Computed values

Calculations on a Sb substitutional on Ga (Sb$_{\mathrm{Ga}}$) in cubic Ga$_3$AlP$_4$ [P-43m] (ordered alloy) with hybrid DFT (HSE06) yield a trap level E$_t$ − E$_v$ (2+/+) of 1.13 eV, a trap depth E$_c$ − E$_t$ (2+/+) of 1.16 eV, a trap level E$_t$ − E$_v$ (+/0) of 1.49 eV and a trap depth E$_c$ − E$_t$ (+/0) of 0.80 eV. Calculations on the reaction O-Ti(OEt)3* + H2O → O-Ti(OH)(OEt)2* + EtOH (co-reactant's ligand exchange; following O-H* + Ti(OEt)4 → O-Ti(OEt)3* + EtOH; the grafted Ti is bonded to one O of the surface) on hydroxylated α-cristobalite SiO$_2$(101) (single silanols, 4.9 OH/nm²) (1.63 nm² supercell) with transition-state theory on RPBE//r2SCAN+rVV10 (remark: r2SCAN+rVV10 missed its lab check on barriers) yield a log10(r/s⁻¹) per free site from the gas at 1 Torr and 100 °C of -1.2, a log10(r/s⁻¹) per free site from the gas at 1 Torr and 200 °C of -0.7, a log10(r/s⁻¹) per free site from the gas at 1 Torr and 300 °C of -0.3, a log10(r/s⁻¹) per free site from the gas at 1 Torr and 400 °C of 0.0, a lg(k/s⁻¹) for passage over the barrier from the adsorbed state at 100 °C of 7.2 and a lg(k/s⁻¹) for passage over the barrier from the adsorbed state at 200 °C of 8.3. With rev-vdW-DF2, we obtain for Zr(C$_2$H$_5$)Cl$_3$(ads) → Zr(C$_2$H$_4$)Cl$_3$(ads) + H(ads) on Al-terminated D023-ZrAl$_3$(110) (remark: this method missed its lab check; the barrier may be too low, as DFT didn't follow the whole path) an E$_{TS}$ − E$_{IS}$, with the adsorbed reactant as initial state of 0.68 eV. With ωB97M-V//ωB97X-D3(BJ), we obtain for the gas-phase protolysis WH3Br2 + H2 → WH4Br + HBr (remark: this method missed its lab check on transition metals' reaction enthalpies; strong spin-orbit coupling is left out) a ΔH$_r$(T = 298 K) of 142.0 kJ mol⁻¹, a reaction Gibbs free energy (T = 100 °C, p = 1 bar) of 130.6 kJ mol⁻¹, a reaction Gibbs free energy (T = 200 °C, p = 1 bar) of 127.4 kJ mol⁻¹, a reaction Gibbs free energy (T = 300 °C, p = 1 bar) of 124.4 kJ mol⁻¹ and a reaction Gibbs free energy (T = 400 °C, p = 1 bar) of 121.4 kJ mol⁻¹. With DFT (PBEsol), we obtain for the band of the Al-N stretch of NH2 bonded to Al (mixed with the motion of the slab's own bonds; the lower in wavenumber of 2 such; 5 modes per cell) at the reacting site before the step N-H* + HfCl4 → N-HfCl3* + HCl on AlN(10-10), with one NH2 on each top Al and one H on each top N (0.9 nm² cell) (remark: not checked against measurements; rough, from few k-points) an in-plane IR intensity per cell (x + y) of 51 km/mol. Calculations on Mn substituted for one Ti atom 0.2 Å below the TiN(100) surface with rev-vdW-DF2 yield a perpendicular height of manganese measured from the outermost atoms of the clean surface of -0.04 Å, an off-site displacement of Mn of 0.13 Å, a Mn–N nearest-neighbour distance of 2.12 Å, a Mn–Ti nearest-neighbour distance of 2.98 Å, a Bader net atomic charge Q(Mn) of 1.24 e and a change in the total magnetic moment of the slab of 3.8 μ_B. With DD-PBE0 on HSE06 geometries, we obtain for a Ru substitutional on Al (Ru$_{\mathrm{Al}}$) in α-aluminum(III) oxide (charge +2, spin 3/2, about C3 symmetry, nucleus: O with 4 Al at 1.85 to 2.00 Å, 3.48 Å from the atom with the most spin, mean of 3 alike) an a$_{iso}$(¹⁷O) of -0.63 MHz, an axial component of the ¹⁷O hyperfine tensor, (A∥ − A$_{iso}$)/2 of -0.51 MHz, a ¹⁷O nuclear quadrupole coupling e²Qq/h of 2.29 MHz and a site spin magnetisation (Voronoi-cell integration) of 0.004 electrons. Calculations on a Zn atom (bonded to 5 O at 1.94 to 2.39 Å) in amorphous In-Ga-Zn-O (In:Ga:Zn = 1:4:1) (pristine structure from quench run 8) with HSE06 on r2SCAN geometries (remark: such values missed their lab check; a learned potential made the glass) yield a ⁶⁷Zn quadrupole coupling C_Q (eQV_zz/h) of -18.0 MHz. Calculations on V_Al near the interface of coherently strained Al$_{0.5}$Ga$_{0.5}$N on GaN(0001) (interface 2: N-polar GaN(000-1) in contact with Al$_{0.5}$Ga$_{0.5}$N, site 3.5 Å into Al$_{0.5}$Ga$_{0.5}$N with 4 N neighbours) with TASK (remark: one site in one model; the same calculation in HSE06 missed its lab check) yield a Hubbard U of the defect level, U_eff, with q = -1 as the middle charge state of 0.45 eV and a Hubbard U of the defect level, U_eff, with q = -2 as the middle charge state of 0.41 eV. Calculations on N in place of O at the 180° domain wall on (21-30) in wurtzite ZnO (an IDB* with a kink every 2½ cells, whose step moves those kinks, charge -1, one defect per 89 Å² of wall) with PBEsol on r2SCAN+rVV10 geometries (remark: not checked against measurements; uncorrected for its images' field, which can attract the wall) yield an energy of attraction between the defect and the domain wall (negative if they repel) of 0.028 eV and a magnitude of the defect energy difference between the two domains of 0.000 eV. With DFT (r2SCAN), we obtain for vacancy-assisted W migration in tetragonal niobium trialuminide [I4/mmm] (begun from W on an Al site and an Al vacancy, lowest pair configuration with W relocated to an Nb site) (remark: not checked against measurements; an upper bound; activation energies built on it missed their lab check) a migration energy in the (001) plane of 1.47 eV, an upper-bound activation energy for migration in three dimensions of 1.99 eV and a peak energy of the highest impurity–vacancy exchange step, measured from the most strongly bound impurity–vacancy pair of 1.37 eV. Calculations on the gas-phase dissociative ionization e⁻ + CrO2(OH)(OiPr) → CrO2(OiPr) + OH⁺ + 2 e⁻ with B2GP-PLYP-D3(BJ)//ωB97X-D3(BJ) (remark: not checked against measurements; the double hybrid and the other functionals disagree; spin-contaminated) yield an E$_{th}$ (thermochemical, 0 K) of 19.08 eV. Calculations on an extra V atom in amorphous Si3N4 (charge +4, Fermi level at mid-gap, mean over cells' lowest sites) with PBEsol on r2SCAN geometries (remark: not checked against measurements; a learned potential made the glass; charge or spin leaves the guest in some cells; the guest binds to a flaw of the glass in some cells; this method may prefer other sites) yield an incorporation energy with respect to bulk V of 4.54 eV and an insertion energy relative to an isolated V atom of -1.43 eV. Calculations on a Ga substitutional on Ir (Ga$_{\mathrm{Ir}}$) in tetragonal iridium(IV) oxide [P4$_2$/mnm] with RPBE on r2SCAN geometries (remark: not checked against measurements) yield a dissolution energy of Ga with elemental bulk Ga and Ir as reference states of -2.59 eV. With harmonic transition-state theory on rev-vdW-DF2, we obtain for the reaction TaCp(NH)(CO)2* → TaCp(CO)2* + NH* on N-terminated ε-TaN(10-11) (remark: this method missed its lab check on barriers; a pose with a barely broken bond is lower; the barrier may be far too high, as the path may not begin at the reactant's lowest pose; only an estimate, as no saddle converged) a log10 of the reverse rate constant in s⁻¹ at 300 °C, per site at unit coverages of 4.6. Calculations on an O atom (bonded to 3 In and 1 Ga; to 2 In and 1 Ga without the defect; 2.71 Å from the defect) at an O vacancy with one H 2.6 Å away (charge -1; as H on metal; the missing O was bonded to 3 In and 1 Ga; the metals nearest to the vacant site are In at 1.7 Å, Ga at 2.2 Å, In at 2.2 Å, Ga at 2.5 Å and Ga at 3.5 Å) in In-Ga-O in the amorphous phase (In:Ga at. ratio 2:1) with HSE06 on r2SCAN geometries (remark: such values missed their lab check; a learned potential made the glass; metals trap two of the electrons, and in HSE06 such forms are almost never as stable as charge +1; the sign means little, as η is near 1) yield a ¹⁷O NMR quadrupolar coupling parameter C_Q of 2.00 MHz. With rev-vdW-DF2, we obtain for an ordered monolayer of the sulfonic acid C4H10O3S (R-SO3H → RSO3* + ½ H2, R = butyl) on bare Ta(110) (5.21 molecules per nm², 2 per cell) (remark: this kind of calculation missed its lab check; such tilts were far too large) an average inclination of the tails to the substrate normal of 30.5 degrees. With transition-state theory on PBEsol with r2SCAN+rVV10's prefactor, we obtain for Bi/Mo(110), single adatom at a close-packed step (remark: the same calculation in r2SCAN+rVV10 missed its lab check on barriers; the prefactor is assumed, and may be tenfold off) a per-path rate constant for interlayer exchange down the step at 25 °C of 3.7e-06 s⁻¹, a per-path rate constant for interlayer exchange down the step at 100 °C of 0.013 s⁻¹, a per-path rate constant for interlayer exchange down the step at 250 °C of 130 s⁻¹ and a per-path rate constant for interlayer exchange down the step at 400 °C of 23000 s⁻¹. Calculations on one Ne atom on free-standing monolayer 1H-MoS2 with a vacancy of one Mo and all its six S neighbours with transition-state theory on rev-vdW-DF2 on r2SCAN+rVV10 geometries (remark: not checked against measurements; the empty opening is metastable; rough, by a factor of ten or more; no tunnelling) yield a log10(rate/s⁻¹) for single-pore barrier crossing from the gas (p = 1 bar, T = 25 °C) of -0.4 and a log10(rate/s⁻¹) for single-pore barrier crossing from the gas (p = 1 bar, T = 400 °C) of 3.7. Calculations on the aqueous equilibrium [Zn(C2H6O7P2)(H2O)4] ⇌ [Zn(C2H5O7P2)(H2O)4]⁻ + H⁺ (ligand, in any protonation state: 1-hydroxyethane-1,1-diphosphonate) with LC-ωPBE-D3(BJ)/SMD//B3LYP-D4 with no outer waters and a literature proton hydration energy (remark: the same calculation in ωB97M-V/SMD missed its lab check; the method's mean absolute error on like measurements is 4.1 log units) yield a pK_a at 25 °C of 7.3. With DFT (r2SCAN), we obtain for an O atom (bonded to 4 Zn; 2.69 Å from the defect) at an O vacancy holding one H (charge +1; as H on metal; the missing O was bonded to 5 Zn; nearest metals Zn at 2.1 Å, Zn at 2.1 Å, Zn at 2.4 Å, Zn at 2.4 Å and Zn at 2.8 Å) in Ga-Zn-O in the amorphous phase (Ga:Zn at. ratio 1:5) (remark: such values missed their lab check; a learned potential made the glass) a ¹⁷O NMR quadrupolar coupling parameter C_Q of -3.13 MHz and an electric-field-gradient (EFG) asymmetry η of 0.65. Calculations on Cr in an interstitial position (Cr$_{\mathrm{i}}$) in orthorhombic diantimony triselenide (μ$_i$ = μ$_i$(pure element) for every species) with rev-vdW-DF2 with HSE06 band edges (remark: a lower state may be missing; not checked against measurements) yield a formation energy for E$_F$ in the middle of the band gap of 0.19 eV and a favoured charge state with the Fermi energy at the middle of the band gap of 3 e. Calculations on a Pca2_1 Hf$_{0.5}$Zr$_{0.5}$O$_2$(111) ferroelectric capacitor with Rh(111) electrodes under short-circuit boundary conditions (6 cation planes thick, ordered alloy, fcc Rh strained to fit the film, abrupt single-domain model, polarization counted from cubic fluorite, with 1/2 O added and 1/2 H added for each outermost cation at its top interface, polarized toward the top interface) with r2SCAN+rVV10 (remark: not checked against measurements) yield a normal component of the zero-field polarization for the geometry of the film's central layers, measured from centrosymmetric cubic fluorite of 36.8 μC cm⁻², an electric displacement field (D) at the film midplane of 38.1 μC cm⁻², an out-of-plane lattice strain in the center of the film relative to bulk under the same in-plane strain of -0.1 % and a bulk-averaged out-of-plane polar cation–anion offset Δz$_{bulk}$ of 0.17 Å. With transition-state theory on HSE06-D3(BJ)//r2SCAN+rVV10, we obtain for the etch step *AsH2 + *AsH → *As + AsH3(g) (AsH3 forming from AsH2 and a neighbouring AsH; once the site has reacted with 3 HBr) on adsorbate-free InAs(110) (1.57 nm² surface cell) (remark: not checked against measurements; a higher saddle may lie on the way; the initial surface may have a lower form) a base-10 logarithm of the rate constant over the barrier, in s⁻¹, at 25 °C of -10.6, a base-10 logarithm of the rate constant over the barrier, in s⁻¹, at 250 °C of -0.2 and a base-10 logarithm of the rate constant over the barrier, in s⁻¹, at 600 °C of 5.4. Calculations on an additional O atom in a-Ta$_{39}$Al$_{14}$N$_{47}$ (averaged over cells) with DFT (r2SCAN) (remark: not checked against measurements; a most stable site has a host atom moved to another place, and a lower one may have been missed; a lower path may have been missed; an unconverged hop may be higher; the glass itself settled at a site, which makes this unsure; a learned potential made the glass) yield a zero-point energy correction to the activation energy for diffusion of -0.03 eV. Calculations on N on O's site next to N on O's site in Si2N2O [Cmc21] (charge -1, spin 1/2, about Cs symmetry, nucleus: N with 2 Si at 1.62 Å, part of the defect, 4.02 Å from the atom with the most spin) with PBEsol on HSE06 geometries (remark: this charge is never the stable one) yield a ¹⁴N Fermi contact hyperfine constant of 8.86 MHz, a ¹⁴N anisotropic hyperfine constant b (A∥ = a + 2b) of 3.85 MHz, a ¹⁴N NQCC of 0.46 MHz and a site spin magnetisation (Voronoi-cell integration) of 0.086 electrons. Calculations on the As-Ti pair (As$_{\mathrm{Si}}$–Ti$_{\mathrm{Si}}$) in 4H-carborundum (4H polytype, charge 0, spin 1/2, on the hexagonal site of Si and the quasi-cubic site of Si, about Cs symmetry, nucleus: Si with 4 C at 1.84 to 1.91 Å, 3.0 Å from the atom with the most spin) with PBEsol on HSE06 geometries (remark: the isotropic part lacks core polarization) yield an isotropic ²⁹Si hyperfine parameter A$_{iso}$ of -52.2 MHz and a silicon-29 dipolar hyperfine coupling constant (A∥ − A$_{iso}$)/2 of -0.86 MHz. Calculations on the reaction SiBr3Cl* → SiBr3* + Cl* on Si-terminated ZrSi2(021) (axes c < a < b) with rev-vdW-DF2 (remark: this method missed its lab check; DFT didn't follow the whole path) yield an E$_{TS}$ − E$_{IS}$, with the adsorbed reactant as initial state of 0.20 eV and an apparent activation energy relative to the gas-phase reactant of -0.28 eV. Calculations on Br in place of one Si atom 1.9 Å below the Co/Si-terminated CoSi2(110) surface with RPBE on rescaled rev-vdW-DF2 geometries (remark: the same calculation in rev-vdW-DF2 missed its lab check on pure metals; metastable, as the impurity lies over 1 eV lower away from the site) yield a substitutional formation energy E$_f$ (μ_Br from gaseous HBr minus 1/2 H$_2$, μ_Si from bulk solid Si) of 3.95 eV and an energy of the impurity at this site relative to the same kind of site 3.8 Å deep (negative means more stable here) of 0.20 eV. With ωB97M-V/C-PCM//B3LYP-D4, we obtain for the aqueous oxidation of the Ge-Ge bond of Ge(GeH3)(OH)2-GeH3 (a cluster model of germanium) by H2SO5 (3 further explicit waters, etchant at 1 mol/L, its parts already together, multistep oxidation) (remark: this method missed its lab check; probably too high, as this functional overestimates saddles with a long O-O bond; ωB97M-V's barriers for Ge and SiGe are far above those from measured etch rates) a Gibbs free energy barrier at 25 °C (largest rise from the reactants or any preceding minimum) of 108.2 kJ mol⁻¹ and a log10 k (Eyring, per bond, k in s⁻¹, 25 °C, 1 M preassociated etchant) of -6.2. With DFT (r2SCAN), we obtain for Ca on Zr's site next to N on O's site in monoclinic ZrO2 [P21/c] (charge +1, at a 3-fold site of O, C1 symmetry, atom: the defect's N, with 1 O, 2 Zr and 1 Ca as neighbours) an Einstein frequency along the stiffest axis (all other atoms fixed) of 1062 cm-1, a second-highest vibrational wavenumber from the single-atom partial Hessian (all other atoms frozen) of 376 cm-1 and a ν̃_E (softest axis, all other atoms fixed) of 343 cm-1. With HSE06+D3(BJ), we obtain for S substituting for O near the interface of amorphous SiO$_2$ on single-layer MoS$_2$ (within a-SiO$_2$, 3.2 Å beyond interface 2, first shell of 2 Si) (remark: one site in one model; shallow levels aren't counted) a most stable charge state from VBM to CBM of ML MoS$_2$ of 0.00 e.